DFT results

Within HSE06, HfO2 (polar orthorhombic, No. 29) doped with Sc and Ta on 12.5% and 12.5% of the cation sites respectively (fully relaxed Hf24Sc4Ta4O64 supercell, one special quasi-random structure) (remark: not checked against measurements) is found to have a K_VRH of 204 GPa and a shear modulus (Voigt–Reuss–Hill average) of 114 GPa. the dipolar dissociation (DD) channel e⁻ + GeFI2 → F⁻ + [GeI2]⁺ + e⁻ (gas phase) was studied in PBE0-D3(BJ)//ωB97X-D3(BJ) (remark: not checked against measurements), where its thermochemical threshold at 0 K equals 9.04 eV.